DFT results

We ran r²SCAN+rVV10 on BaAl2Te4 (P4/nbm) and found that its density is 4.75 g/cm³, its energy above competing phases is -70 meV/atom and its cohesive energy is 3.88 eV/atom.
We ran r²SCAN+U on rutile NiF2 (P42/mnm) and found that its density is 4.81 g/cm³ and its energy above competing phases is -665 meV/atom. In experiments on it, the density is 4.7 g/cm³ (298 K).
When AlVMoO$_{7}$ (Pnma) is calculated with r²SCAN+U, the density is 3.38 g/cm³ and the energy above competing phases is 0 meV/atom.
When ZnInSbSe (R3m) is calculated with r²SCAN+rVV10, the density is 5.48 g/cm³, the energy above competing phases is 136 meV/atom and the cohesive energy is 2.84 eV/atom.
When Ca3NBr3 (P21/m) is calculated with r²SCAN+rVV10, the density is 3.65 g/cm³, the energy above competing phases is 22 meV/atom and the cohesive energy is 4.19 eV/atom.
When RbSc5S8 (C2/m) is calculated with DFT-r2SCAN, the density is 2.95 g/cm³, the energy above competing phases is 3 meV/atom and the cohesive energy is 5.34 eV/atom.
We ran DFT-r2SCAN on RbCO$_{2}$F (Pnma) and found that its density is 2.76 g/cm³, its energy above competing phases is 7 meV/atom and its cohesive energy is 4.94 eV/atom.
When Nb2Fe3Si (P63/mmc) is calculated with DFT-r2SCAN, the density is 7.89 g/cm³, the energy above competing phases is -13 meV/atom, the cohesive energy is 5.60 eV/atom and the states at Fermi level is 0.94 per eV per atom.
We ran r²SCAN+rVV10 on GeTe2 (I-42d) and found that its density is 5.36 g/cm³, its energy above competing phases is 25 meV/atom and its cohesive energy is 3.04 eV/atom.
When Mn$_{3}$Ga$_{4}$Ge$_{2}$ (C2) is calculated with DFT-r2SCAN, the density is 7.22 g/cm³, the energy above competing phases is 131 meV/atom, the cohesive energy is 3.23 eV/atom and the states at Fermi level is 0.43 per eV per atom.
We ran r²SCAN+rVV10 on CaAgSb (Pnma) and found that its density is 6.08 g/cm³, its energy above competing phases is 8 meV/atom and its cohesive energy is 3.52 eV/atom.
We ran DFT-r2SCAN on Cu2GaBS4 (I-4) and found that its density is 4.29 g/cm³, its energy above competing phases is 9 meV/atom and its cohesive energy is 4.15 eV/atom.
When La$_{3}$ScO$_{6}$ (Ia$\bar{3}$) is calculated with DFT-r2SCAN, the density is 5.57 g/cm³ and the cohesive energy is 6.93 eV/atom.
When Y$_{3}$Ni$_{2}$Si$_{2}$ (Pbcm) is calculated with DFT-r2SCAN, the density is 5.51 g/cm³, the energy above competing phases is 21 meV/atom, the cohesive energy is 5.17 eV/atom and the states at Fermi level is 0.53 per eV per atom.
We ran revTPSS on BaCd (Pm-3m) and found that its density is 5.65 g/cm³ and its states at Fermi level is 0.70 per eV per atom.
When CdBeSi$_{2}$N$_{4}$ (I$\bar{4}$) is calculated with DFT-r2SCAN, the density is 4.80 g/cm³, the energy above competing phases is 180 meV/atom and the cohesive energy is 5.06 eV/atom.
We ran DFT-r2SCAN on Mn$_{2}$InGe (I4mm) and found that its density is 6.94 g/cm³, its energy above competing phases is 102 meV/atom, its cohesive energy is 3.23 eV/atom and its states at Fermi level is 0.28 per eV per atom.
We ran r²SCAN+rVV10 on LiHC2O2 (P-1) and found that its density is 1.87 g/cm³, its energy above competing phases is 162 meV/atom and its cohesive energy is 5.31 eV/atom.
We ran DFT-r2SCAN on inverse Heusler Mn$_{2}$CoSi (F$\bar{4}$3m) and found that its density is 7.30 g/cm³, its energy above competing phases is 71 meV/atom, its cohesive energy is 4.28 eV/atom and its states at Fermi level is 0.46 per eV per atom.
When AgCdInPo$_{3}$ (Cm) is calculated with r²SCAN+rVV10, the density is 7.19 g/cm³, the cohesive energy is 2.59 eV/atom and the states at Fermi level is 0.01 per eV per atom.
We ran DFT-r2SCAN on LiWRu2 (Fm-3m) and found that its density is 12.07 g/cm³, its energy above competing phases is -22 meV/atom, its cohesive energy is 5.59 eV/atom and its states at Fermi level is 0.67 per eV per atom.
When CaB$_{4}$ (P4/mbm) is calculated with DFT-r2SCAN, the density is 2.65 g/cm³, the energy above competing phases is -19 meV/atom, the cohesive energy is 5.84 eV/atom and the states at Fermi level is 0.13 per eV per atom.
When Al$_{2}$Te$_{2}$Se (Imm2) is calculated with DFT-r2SCAN, the density is 4.21 g/cm³, the energy above competing phases is 28 meV/atom and the cohesive energy is 3.54 eV/atom.
We ran DFT-r2SCAN on CoZn (P4/mmm) and found that its density is 8.56 g/cm³, its energy above competing phases is 71 meV/atom, its cohesive energy is 3.09 eV/atom and its states at Fermi level is 0.59 per eV per atom.
When ReIrBe (Ima2) (spin-unpolarized) is calculated with DFT-r2SCAN, the density is 17.82 g/cm³, the cohesive energy is 6.42 eV/atom and the states at Fermi level is 0.63 per eV per atom.
We ran optB86b-vdW on ZrCl$_{4}$ (P2/c) and found that its density is 2.84 g/cm³ and its energy above competing phases is -398 meV/atom. When it is measured, the density is 2.8 g/cm³ (298 K).
When grossite (CaAl$_{4}$O$_{7}$) is calculated with DFT-r2SCAN, the density is 2.90 g/cm³, the energy above competing phases is 3 meV/atom and the cohesive energy is 6.34 eV/atom. Experimentally, it has a density of 2.91 g/cm³ (printed as relative density).
When BaO (P6$_{3}$/mmc) is calculated with r²SCAN+rVV10, the density is 5.19 g/cm³, the energy above competing phases is 69 meV/atom and the cohesive energy is 5.30 eV/atom. In the lab, BaO (Fm-3m) shows a density of 5.992 g/cm³ and a cohesive energy of 5.15 eV per atom (from formation heats).
We ran r²SCAN+rVV10 on Heusler LuCu$_{2}$In and found that its density is 10.23 g/cm³, its energy above competing phases is 39 meV/atom, its cohesive energy is 4.22 eV/atom and its states at Fermi level is 0.32 per eV per atom.
We ran DFT-r2SCAN on ordered In$_{0.5}$GaAl$_{0.5}$O$_{3}$ (C2/c) and found that its density is 5.69 g/cm³, its energy above competing phases is 38 meV/atom and its cohesive energy is 5.17 eV/atom.
When YMoC$_{2}$ (Pnma) is calculated with DFT-r2SCAN, the density is 6.66 g/cm³, the energy above competing phases is 29 meV/atom, the cohesive energy is 6.61 eV/atom and the states at Fermi level is 0.33 per eV per atom.
We ran DFT-r2SCAN on Fe$_{5}$B$_{2}$ (C2/c) and found that its density is 7.31 g/cm³, its energy above competing phases is 63 meV/atom, its cohesive energy is 5.25 eV/atom and its states at Fermi level is 0.46 per eV per atom.